Calculated properties

Crystal; Case; Method; Remark; Desorption energy of the etch product [eV]
amorphous AlF3; reaction Al* + 3 F* → Al vacancy + AlF3(g) at a top Al atom (originally bonded to 5 F), 1.39 nm² supercell; r2SCAN+rVV10; "not checked against measurements; one site of one small amorphous model"; 4.39
HfF4(100); reaction Hf(C2H5)4* → Hf vacancy + Hf(C2H5)4(g) at a top Hf atom (originally bonded to 6 F), 1.52 nm² supercell; rev-vdW-DF2//r2SCAN+rVV10; not checked against measurements; 0.75
amorphous HfO2 with 6.7×10¹⁴ F atoms/cm²; reaction Hf(CH3)3* + F* → Hf vacancy + HfF(CH3)3(g) at a top Hf atom (originally bonded to 5 F and 1 O), 1.19 nm² supercell; r2SCAN+rVV10; "not checked against measurements; one patch of a glass that a learned potential made; the surface is metastable, as it has a lower form"; 3.67
bare a-Al2O3; reaction AlCl3(PMe3)* + 3 H* (on O) → Al vacancy holding 3 H + AlCl3(PMe3)(g) at a top Al atom (originally bonded to 3 O), 1.11 nm² supercell; HSE06-D3(BJ)//r2SCAN+rVV10; "not checked against measurements; a state may be metastable; one patch of a glass that a learned potential made"; 2.47
β-ZrF4(100); reaction Zr(PMe3)* + 4 F* → Zr vacancy + ZrF4(PMe3)(g) at a top Zr atom (originally bonded to 6 F), 1.54 nm² cell; r2SCAN+rVV10; not checked against measurements; 4.21